LDA predicts that a two-dimensional structure of SiTe in Cmc2_1, #36 (number of layers: 3) has an ionization potential of 4.73 eV. LDA gives InGa3Al2As6 (100) in C2, #5 (slab thickness = 18.2 Å) an ionization potential of 5.25 eV. OFR2 predicts that Na3Ca2BiO6 (001) in Fddd, #70 (slab thickness = 5.0 Å) has an ionization potential of 3.69 eV. PBEsol predicts that a two-dimensional structure of In3GaTeSe3 (remark: doubtful) has an ionization potential of 5.78 eV. r2SCAN+rVV10 predicts that a sheet of Hf4Se5Te3 in Pm (2 layers) has an ionization potential of 5.18 eV. PBEsol predicts that RbKCdO2 (110) in I4mm, #107 (slab thickness = 5.6 Å) has an ionization potential of 3.85 eV. N12-SX predicts that the (010) surface of InAl3P3As in Cm (7.9 Å film) has an ionization potential of 5.94 eV. PBEsol gives CsBeF3 (100) in P2_12_12_1, #19 (slab thickness = 9.6 Å) an ionization potential of 6.89 eV. r2SCAN predicts that Ba5Bi2O2 (110) in C2/m, #12 (slab thickness = 10.3 Å) has an ionization potential of 3.34 eV. PBEsol gives pyrite LiO2 (001) (slab thickness = 9.6 Å) an ionization potential of 4.56 eV. r2SCAN predicts that a two-dimensional structure of CoAlCl6 has an ionization potential of 7.54 eV. WC gives Pb3Sn2S3Se2 (110) in I4mm, #107 (slab thickness = 8.9 Å) an ionization potential of 4.31 eV. rev-vdW-DF2 gives the (11-20) surface of AlBiS2 in R-3m (7.0 Å film) an ionization potential of 4.76 eV. r2SCAN gives Cd3ZnS3Te (11-20) in R3m, #160 (slab thickness = 8.3 Å) an ionization potential of 6.29 eV. r2SCAN gives CdAlAsSe (11-20) in R3m, #160 (slab thickness = 8.2 Å) an ionization potential of 5.86 eV. HISS predicts that Cd2Zn3S4Se (100) in Imm2, #44 (slab thickness = 3.9 Å) has an ionization potential of 6.86 eV. r2SCAN gives ThAsS (100) in P4/nmm, #129 (slab thickness = 7.9 Å) an ionization potential of 4.55 eV. LDA gives Ag3AsS4 (100) in I-42m, #121 (slab thickness = 5.6 Å) an ionization potential of 5.89 eV. LDA gives a two-dimensional structure of SnSSe an ionization potential of 6.44 eV. LDA predicts that AgTlS (010) in Pnma, #62 (slab thickness = 4.3 Å) has an ionization potential of 4.57 eV. HSE06 predicts that the (001) surface of KCN in Pmmn (21.1 Å film) has an ionization potential of 7.44 eV. HISS predicts that the (11-20) surface of NaGaSi in P63/mmc (6.1 Å film) has an ionization potential of 4.33 eV. HSE03 gives a two-dimensional structure of HfZrS2Se2 in C2/m, #12 (1 monolayer) an ionization potential of 6.39 eV. HSEsol+SOC predicts that PtSnSe (100) in Pca2_1, #29 (slab thickness = 6.3 Å) has an ionization potential of 4.74 eV.